Simulation summary

* gas-phase ion-pair formation e⁻ + Te(NHMe)(NEtMe) → Te(NEtMe)⁻ + NHMe⁺ (rearranged) + e⁻: ωB97M-V//ωB97X-D3(BJ) (remark: not checked against measurements) thermochemical threshold energy at 0 K 6.27 eV
* solid Zr(C12H24N3)2Cl2 (C12H24N3 has SMILES CC(C)N=C([N-]C(C)C)N1CCCCC1), molecular crystal, space group P-1, 2 formula units per primitive cell, hypothetical packing copied from the Ti analogue: rev-vdW-DF2 density 1.345 g/cm³